Computed values

When a freestanding sheet of H<sub>3</sub>CdSI<sub>3</sub> (space group P1) (1 layer) is calculated with r²SCAN+D3(BJ), the cleaving energy is 0.15 J/m^2. We ran r²SCAN+D3(BJ)-ATM on neutral Te on the Bi site in MgBi<sub>2</sub>Te<sub>4</sub> (space group R-3m) (28-atom cell, from the pure elements) (remark: doubtful: it includes the strain energy of another functional's geometry) and found that its E<sub>form</sub> is 1.61 eV. We ran DFT-HSE06 on a Ta-for-Nb substitution (site 1 of 2) in HfNbN<sub>2</sub> (space group P-6m2) (1 in 12) and found that its near-Fermi-level density of states (DOS, window half-width ≈ 0.4 eV) is 0.231 states/eV per atom. We ran DFT-r2SCAN on Zr<sub>5</sub>Sb<sub>3</sub>P (space group P6<sub>3</sub>/mcm) and found that its near-Fermi-level density of states (DOS, window half-width ≈ 0.4 eV) is 0.542 states/eV per atom. When Sr2Ca6Si3Ge (space group Pm) is calculated with DFT-HSE06, the ΔH<sub>mix</sub> relative to SrCa<sub>3</sub>Ge<sub>2</sub> (Pmc21) and SrCa<sub>3</sub>Si<sub>2</sub> (Pmc21) is -0.124 meV atom⁻¹. We ran DFT-PBEsol on a (110) slab of NaBa<sub>2</sub>RuO<sub>6</sub> (space group Fm-3m) (8.7 Å film) and found that its surface energy per unit area is 0.67 J/m^2. When the (10-10) surface of Mn3Ni (space group P63/mmc) (4.3 Å film) is calculated with MEAM (force field), the surface energy per unit area is 1.53 J/m^2. When a neutral As vacancy defect in Sc<sub>5</sub>Pd<sub>2</sub>As (space group Fmmm) (32-atom cell, from the pure elements) is calculated with DFT-HSE06 (remark: doubtful: it includes the strain energy of another functional's geometry), the E<sub>form</sub> is 4.13 eV. When a (110) film of Ba5Mg4Ga (about 9 Å thick ({110} on the underlying cubic axes), with Ge for the outermost Ga) is calculated with DFT-PBEsol, the near-Fermi-level density of states (DOS, window half-width ≈ 0.2 eV) is 1.083 states/eV per atom. When Pb4SnS5 (space group C2/m) is calculated with DFT-PBEsol, the compression modulus is 60 GPa. We ran GFN1-xTB (tight binding) on a Sb-for-Pt substitution in 1T-PtSe<sub>2</sub> (1 in 9) and found that its near-Fermi-level density of states (DOS, window half-width ≈ 0.4 eV) is 0.319 states/eV per atom. When a (100) slab of CoPd<sub>3</sub>Ni<sub>4</sub> (space group I4/mmm) (3.7 Å film) is calculated with PBEsol+SOC, the near-Fermi-level density of states (DOS, window half-width ≈ 0.2 eV) is 1.609 states/eV per atom, the maximum spin magnetic moment on a single atom is 2.020 Bohr magnetons and the maximum magnitude of the site-projected orbital moment is 0.073 Bohr magnetons. When Hf<sub>2</sub>NbSb (space group P4/mmm) is calculated with DFT-PBEsol, the formation enthalpy is -0.37 eV atom⁻¹. We ran DFT-PBEsol on a (11-20) slab of LaAgSeTe (space group R-3m) (4.7 Å film) and found that its valence band maximum below the vacuum level is 4.92 eV. When Mo<sub>3</sub>PbO<sub>8</sub> (space group Immm) is calculated with DFT-HSE06, the calculated band gap is 0.00 eV. When Rb<sub>2</sub>KTa<sub>3</sub>O<sub>9</sub> (space group P3m1) is calculated with MACE-MPA-0 (machine-learned potential), the formation enthalpy is -2.75 eV atom⁻¹. When a neutral Ga vacancy (site 4 of 7) in Ga7AlAs7Sb (space group R3m) (48-atom cell) is calculated with DFT-PBEsol (remark: doubtful), the net magnetic moment of the simulation cell (spin only) is 0.240 Bohr magnetons and the maximum spin magnetic moment on a single atom is 0.031 Bohr magnetons. When Al substituting for In in YCo2In (space group Pmma) (1 in 8) is calculated with PBEsol+DMFT, the highest long-lived on-site d-electron moment in the paramagnetic (PM) phase is 0.936 Bohr magnetons and the largest instantaneous d-shell moment m<sub>inst</sub> is 1.636 Bohr magnetons. We ran DFT-r2SCAN on a neutral Pt vacancy defect in TiTa<sub>5</sub>Pt<sub>2</sub> (space group P-4m2) (32-atom cell, from the pure elements) and found that its E<sub>form</sub> is 5.73 eV. We ran DFT-PBEsol on a Ti-for-vanadium substitution in V<sub>2</sub>W<sub>3</sub>N<sub>5</sub> (space group P-6m2) (1 in 8) (remark: doubtful: the cell may not be fully relaxed) and found that its energy of substitution is -1.01 eV. We ran r²SCAN+rVV10 on the (10-10) surface of ZrNi2Si (space group P63/mmc) (6.8 Å film) and found that its calculated band gap is 0.00 eV. When a Zn-for-Mn substitution in MnPtNi<sub>2</sub> (space group I-4m2) (1 in 8) is calculated with DFT-r2SCAN (remark: doubtful), the net magnetic moment of the simulation cell (spin only) is 7.118 Bohr magnetons. We ran r²SCAN+rVV10 on the (10-11) surface of W7Co6 (space group R-3m) (12.2 Å film) (remark: doubtful: it includes the strain energy of another functional's geometry) and found that its surface energy per unit area is 3.96 J/m^2. When Fe<sub>4</sub>Ni<sub>5</sub> (space group I4/mmm) is calculated with DFT-PBEsol, the average volume per atom is 10.8 A^3/atom. When RbTl<sub>2</sub>F<sub>7</sub> (space group Cmmm) is calculated with DFT-PBEsol, the compression modulus is 58 GPa. When CdBiS<sub>2</sub>Cl (space group C2/m) is calculated with DFT-PBEsol, the calculated maximum gap around the Fermi energy is 1.728 eV and the calculated gap between the highest occupied and lowest unoccupied levels is 1.728 eV. When NiCuF6 (space group R-3) is calculated with DFT-PBEsol, the compression modulus is 46 GPa. We ran DFT-PBEsol on Si substituting for Ge (site 1 of 2) in Y8Ge5Te (space group I-4) (1 in 10) and found that its energy of substitution is 0.33 eV. We ran DFT-HSE06 on MgCr<sub>5</sub>Te<sub>8</sub> (space group F-43m) and found that its calculated band gap is 0.00 eV. When the (010) surface of Sn2Te5 (space group C2/m) (4.3 Å film) is calculated with DFT-PBEsol, the surface energy per unit area is 0.35 J/m^2. We ran DFT-r2SCAN on a (100) slab of Ag<sub>3</sub>Al (space group C2/m) (10.0 Å film) and found that its WF is 4.23 eV. We ran DFT-r2SCAN on a neutral Hf-on-Sn antisite in Hf4AuSnN2 (space group P-6m2) (32-atom cell) and found that its near-Fermi-level density of states (DOS, window half-width ≈ 0.4 eV) is 0.365 states/eV per atom.